First-principles data

| crystal | space group | system | theory | remark | result |
|---|---|---|---|---|---|
| oxygen interstitial near the heterointerface of an amorphous HfO2 film on amorphous InGaZnO4 | - | 0.5 Å into the amorphous HfO2 from interface 1, bonded to 1 O + 1 Zn at charge +2, bonded to 1 Hf + 1 In + 1 Zn at charge -2, Fermi level at the VBM of amorphous InGaZnO4, against O2 molecules | HISS | one site in one model; includes a wider rearrangement of the stack; the defect moves or rebonds away from this site; not converged with the cell's size; its depth differs with its charge; not checked against measurements | formation energy of the -2 charge state 5.07 eV |
| SiH3SiH2(ads) → SiH3(ads) + SiH2(ads) on C54-phase TiSi2(111) with Si termination | - | - | r2SCAN+rVV10//rev-vdW-DF2 | the same calculation in rev-vdW-DF2 missed its lab check | forward activation barrier from the adsorbed reactant 0.24 eV |
| GaN(0001), with three Cl for every four top Ga atoms | - | etch step *GaCl2 + HF(g) → *GaCl2-F + H (on 1 N) (HF splitting its H-F bond), 1.05 nm² cell | r2SCAN+rVV10 | not checked against measurements; other bonds change too; the polar slab has an unscreened field; the product isn't quite the equation's | reaction energy referenced to the separated reactants 0.37 eV |
| a-In2O3:H_i | - | charge state +1, H forms a hydroxyl on an O with three In neighbours (2.18, 2.19, 2.29 Å), nearest other O 1.64 Å from H | r2SCAN | a learned potential made the glass; this method's wavenumbers just missed their lab check | O-H stretching mode frequency (harmonic) 2956 cm-1; length of the O–H bond 1.001 Å; H Bader charge 0.62 e |
| the reaction C2* → 2 C* on Ir(111) | - | - | optB88-vdW//rev-vdW-DF2 | the same calculation in rev-vdW-DF2 missed its lab check | forward activation barrier from the adsorbed reactant 0.94 eV |
| m-phase HfO2 (P21/c) with a titanium content of 12.5% of all cations | - | εxx = εyy = 0% referred to the polar phase's (001) plane, this phase's own lowest-energy orientation, one SQS realization, Hf28Ti4O64 | r2SCAN+rVV10 | - | density 9.649 g/cm3; effective infrared-active mode frequency 334 cm-1 |
| Ga replacing one Ni atom at a depth of 0.7 Å in Ni-terminated δ-Ni2Si(100) | - | b < a < c setting, Ga relaxes off-site | r2SCAN+rVV10 on rescaled rev-vdW-DF2 geometries | the same calculation in rev-vdW-DF2 missed its lab check on pure metals; the clean slab may be magnetic | incorporation energy of Ga in place of Ni (Ga supplied by gaseous GaH3 minus 3/2 H2, removed atom added to the ferromagnetic Ni crystal) -1.54 eV |
| amorphous ternary oxide containing gallium and zinc in a mole ratio of 2 to 1 | - | H atom (neighbours Ga at 1.65 Å (which has 4 O), Ga at 1.79 Å (4 O); nearest O at 2.47 and 2.49 Å) at an O vacancy holding one H (charge 0; as H on metal; the missing O was bonded to 3 Ga; nearest metals Ga at 1.7 Å, Ga at 1.7 Å, Ga at 2.0 Å, Ga at 3.3 Å and Zn at 3.4 Å) | r2SCAN | a learned potential made the glass; this form is never the stable one in HSE06 | integrated s spin density within the atom's PAW sphere 0.033 electrons |
| clean Mo(110) surface | - | MoCl5 adsorbed on a full inhibitor layer of methanesulfonic acid (bound by MeSO3H → CH3SO3* + ½ H2; 5.9 per nm²), less one molecule per cell,, supercell area of 1.54 nm² | rev-vdW-DF2//r2SCAN+rVV10 | not checked against measurements; the adsorbed precursor is ionized, so this holds only at about one per cell; the reference layer relaxed to a lower form | molecular adsorption energy, E(surface + molecule) − E(surface) − E(molecule) -2.42 eV |
| clean Cu(111) surface | - | surface Cu atom (bonded to H and 9 Cu, and to Si of the adsorbate; 0.1 Å above the adsorbate-free surface's top heavy atom) beside intact adsorbed SiH3, coverage 1.14 × 10¹⁴ cm⁻² | r2SCAN ΔSCF on r2SCAN+rVV10 geometries | its lab check passed, but had no case like this | Fermi-referenced Cu 2p3/2 XPS binding energy calibrated to a single measured peak 932.98 eV; ΔBE(Cu 2p3/2) vs. the substrate peak 0.18 eV; Cu 2p3/2 CLS in the initial-state approximation, relative to the substrate peak 0.26 eV; final-state contribution to the Cu 2p3/2 core-level shift relative to the substrate peak -0.08 eV |
| clean GaAs(110) slab | - | surface Ga atom (bonded to 3 As, and to Cl of the adsorbate; 0.3 Å below the adsorbate-free surface's top heavy atom) beside the adsorbed product of the step HfCl4 → HfCl3* + Cl*, coverage 0.74 × 10¹⁴ cm⁻² | r2SCAN+rVV10 | the product may have lower forms | min. Ga-As bond distance 2.43 Å; distance from Ga to its farthest bonded As neighbor 2.56 Å; gallium–chlorine bond distance to the adsorbate 2.19 Å |
| gaseous Zn(tBu)⁻ | - | singlet, anion of: (tert-butyl)zinc | ωB97X-D3(BJ) | - | Hirshfeld charge q(Zn) -0.38 e; q_Hirshfeld(tBu) -0.62 e |
| amorphous ternary oxide containing indium and gallium in a mole ratio of 1 to 1 | - | O atom (of those within 4 Å) whose 1s level changes most at an O vacancy holding one H (charge +1) | LAK ΔSCF on r2SCAN geometries | not checked against measurements; a learned potential made the glass; without the cell's charged background, about 0.2 eV higher per unit of positive charge; some sites include a lasting rearrangement of the glass | O 1s ⟨ΔEb⟩ over 12 sites (zero at the mean O binding energy of the film without defects) 0.05 eV; XPS binding-energy shift of O 1s from the oxygen average in the defect-free film (lowest value among 12 sites) -0.32 eV; O 1s core-level binding energy shift relative to the O average in the defect-free film (maximum over 12 sites) 0.59 eV |
| oxygen vacancy near the interface between nitrided SiO2 and the polar faces of 4H-SiC | - | interface 1: nitrided SiO2/4H-SiC(0001), Si face, depth into amorphous SiO2: 4.6 Å, site coordination: 2 Si | HSE06 | one site in one model; a metastable level; this method missed its lab check | ε(+2/+1) − E_VBM, 4H-SiC 0.50 eV; E_CBM − ε(+2/+1) in 4H-SiC 2.64 eV; Et − Ev (+2/+1), a-SiO2 3.01 eV; Ec − E(+2/+1), amorphous SiO2 4.46 eV |
| amorphous In-Ga-Zn-O (In:Ga:Zn = 3:1:2) | - | 36 In atoms, quenched structure 7, no defects | LAK on r2SCAN geometries | such values missed their lab check, which had only other elements; a learned potential made the glass | ¹¹⁵In C_Q magnitude averaged over all sites 215 MHz; mean indium-115 quadrupolar coupling magnitude C_Q for the 13 atoms with 5 oxygen nearest neighbours 218 MHz; mean indium-115 quadrupolar coupling magnitude C_Q for the 22 atoms with 6 oxygen nearest neighbours 211 MHz |
| cubic Y2O3 | Ia-3 | Ni on Y's site, in its lowest form at each charge | HSEsol | the supercell may bias an open shell's anisotropy; not checked against measurements | dE_f/dε_∥ ((001) biaxial strain, tension positive, charge state -1, EF = E_VBM) 71 meV/%; lowest slope of formation energy vs. tensile strain among defect orientations, uniaxial stress along [110], charge -1, Fermi level at the valence band maximum 11 meV/%; maximum strain derivative of the defect formation energy over orientations, uniaxial tension along [110], charge state -1, Fermi level at the VBM 46 meV/% |
| HfBr4 on clean β-Mo2N(001) | - | adsorbed as the whole molecule, 0.69 per square nanometre | r2SCAN+rVV10 | this method missed its lab check; the surface is metastable, as it has a lower form | E_slab+ads − E_slab − E_ads,free -4.35 eV |
| the sublimation Ga2(C8H14BO)2(Me)4(s) → Ga2(C8H14BO)2(Me)4(g) (C8H14BO has SMILES [O-]B1C2CCCC1CCC2) | - | molecular crystal, space group Ibam, 2 formula units per primitive cell | PBE0-D4//rev-vdW-DF2 | the same calculation in rev-vdW-DF2 missed its lab check on differences between like compounds | electronic energy change on sublimation (no vibrational terms) 130.1 kJ/mol; sublimation enthalpy at 298 K from the static energy with a −2RT correction 125.1 kJ/mol; D4 dispersion contribution to the static sublimation energy 148.3 kJ/mol |
| gas-phase dissociation SiMe2F(NHSiMe3) → SiMe2(NHSiMe3) + F | - | - | r2SCAN-D4//ωB97X-D3(BJ) | not checked against measurements | bond dissociation energy at 0 K 6.78 eV |
| B1-phase Zn0.67Mg0.33O with Y occupying 8.33% of the cation sites and 4.17% of the cation sites vacant for charge compensation | - | cell and ions relaxed to zero stress, single Zn26Mg16Y4O48 SQS cell | HSE06 on r2SCAN+rVV10 geometries | not checked against measurements | VBM relative to wurtzite, aligned at the anions 0.12 eV; conduction band minimum relative to that of the wurtzite phase, anion-aligned 0.68 eV |
| wz-AlN:Li,V with 4.17% Li and 4.17% V as percentages of all cation sites | - | σ = 0, Al44Li2V2N48 SQS (one configuration), lowest path found for P reversal of 48 f.u., no constraint on the path | r2SCAN+rVV10 | not checked against measurements | barrier height for polarization switching 83.1 meV per formula unit |
| clean Rh(111) surface | - | Al atom (in C4H10AlO; bonded to O and C, and to 2 Rh of the surface) of reacted AlMe2(OiPr) (split into C4H10AlO (on Rh) and CH3 (on Rh)), coverage 1.01 × 10¹⁴ cm⁻² | RPBE ΔSCF on r2SCAN+rVV10 geometries | not checked against measurements; other products may be lower | core-level Al 2p3/2 binding-energy shift (relative to Al bonded to O and 2 C in gaseous AlMe2(OiPr), after adding the adsorbate-free surface's work function) -1.97 eV |
| amorphous InGaZnO4 of low density (4.75 g/cm³) | - | Zn atom (bonded to 4 O; 3.49 Å from the defect) at interstitial H (charge +1; as a hydroxyl; nearest metals Ga at 2.5 Å, In at 2.8 Å, In at 2.9 Å, In at 3.0 Å and In at 3.0 Å) | r2SCAN | such values missed their lab check; a learned potential made the glass; includes a lasting rearrangement of the glass | C_Q (e²qQ/h) of ⁶⁷Zn 16.7 MHz; EFG asymmetry parameter η 0.56 |
| a-HfO2 (6.7 OH/nm²) | - | reaction O-H* + Hf(NMe2)4 → O-Hf(NMe2)3* + HNMe2 (Hf(NMe2)4 = tetrakis(dimethylamido)hafnium) at a full inhibitor layer of chlorotrimethylsilane (bound by SiMe3Cl + H* → SiC3H9* + HCl; 2.5 per nm²), 10 Pa gas pressure, 1.19 nm² cell | transition-state theory on rev-vdW-DF2//r2SCAN+rVV10 | not checked against measurements; a surface atom is drawn up, over an unknown barrier; from a constrained structure, not a true saddle; one patch of a glass that a learned potential made; the true top may be higher; with estimated vibrations | log10(r_net / s⁻¹) per site at 150 °C, competing reactions neglected -16.3; log10(r_net / s⁻¹) per site at 250 °C, competing reactions neglected -14.2; log10(r_net / s⁻¹) per site at 350 °C, competing reactions neglected -12.8 |
| a-Al2O3 (7.2 OH/nm²) | - | reaction O-H* + Hf(NMe2)4 → O-Hf(NMe2)3* + HNMe2 (Hf(NMe2)4 = tetrakis(dimethylamido)hafnium) at a full inhibitor layer of acetylacetone (enol) (bound by Hacac + OH* → C5H7O2* + H2O; 3.6 per nm²), less one molecule per cell,, supercell area of 1.11 nm² | ωB97M-V//r2SCAN+rVV10 | not checked against measurements; one patch of a glass that a learned potential made; the slab has a lower form | ΔE, separated reactants → adsorbed products -0.18 eV |
| heavily carbon-doped GaAs (F-43m, 1.4×10²¹ dopant atoms/cm³ on 6.25% of the arsenic sites) | - | neutral dopant in a -43m configuration, repeated periodically, cell clamped at the dopant-free r2SCAN lattice | r2SCAN | not checked against measurements | mean bond distance between the carbon atom and its first neighbours 2.056 Å; C off-centering distance 0.00 Å; mean undoped-host bond length at the substitution site 2.454 Å |
| isolated neutral Nb–In atom pair | - | Φ = V/VC, with VC the bare-nucleus Coulomb repulsion, lowest electronic state found | scalar-relativistic r2SCAN | not checked against measurements | screening function of the repulsive pair potential at 1.4 Å 0.00220; screening function of the repulsive pair potential at 1.5 Å 0.00159; screening function of the repulsive pair potential at 1.6 Å 0.00114; screening function of the repulsive pair potential at 1.8 Å 0.000550; screening function of the repulsive pair potential at 2 Å 0.000210; screening function of the repulsive pair potential at 2.2 Å 4.83e-06 |
| dissociation of OsOCl into OsCl and O in the gas phase | - | - | PBE0-D3(BJ)//ωB97X-D3(BJ) | not checked against measurements | bond dissociation energy at 0 K 5.91 eV |
| adsorbed SiH4 on the hydroxylated (001) surface of monoclinic ZrO2, with 7.5 bridging OH groups per nm² | - | adsorbed as the whole molecule, 0.93 per square nanometre | ωB97M-V//r2SCAN+rVV10 | not checked against measurements | E_slab+ads − E_slab − E_ads,free -0.36 eV |
| O vacancy with added H near the amorphous SiO2/amorphous InGaZnO4 interface (model 2) | - | z = 6.6 Å into amorphous InGaZnO4, with z = 0 at interface 1 | HSE06 | one site in one model; the passivant doesn't stay bonded at the defect | total spin moment in charge state +1 0.00 Bohr magnetons; H–O bond length, the shortest bond of the H atom, in charge state +1 1.003 Å; IAO charge of the H atom, charge state +1 0.37 e |
| non-defect O atom near the interface of a-In2O3 with an a-HfO2 overlayer | - | 3.2 Å into the amorphous HfO2 from interface 1, total charge +1, reaction: O-H → H on another O, sought towards the channel's middle | r2SCAN + transition-state theory with a kT/h prefactor | one path at one site in one model; not checked against measurements | log10 of the forward rate constant (s⁻¹) from the ZPE-corrected barrier at 125 °C 9.0; log10 of the forward rate constant (s⁻¹) from the ZPE-corrected barrier at 400 °C 10.9; decadic logarithm of the ZPVE-corrected rate constant of the reverse reaction in s⁻¹ at 125 °C 3.4; decadic logarithm of the ZPVE-corrected rate constant of the reverse reaction in s⁻¹ at 400 °C 7.5 |
| amorphous In-Ga-Zn oxide (In:Ga:Zn = 1:2:1) | - | O atom (bonded to 1 In, 1 Ga and 1 Zn; 3.22 Å from the defect) at an O vacancy (charge +2; the missing O was bonded to 1 In, 2 Ga and 1 Zn; nearest metals Ga at 2.4 Å, Zn at 2.5 Å, In at 2.5 Å, Ga at 2.8 Å and Ga at 3.6 Å) | LAK on r2SCAN geometries | such values missed their lab check; a learned potential made the glass | ¹⁷O quadrupole coupling constant (C_Q) 4.55 MHz |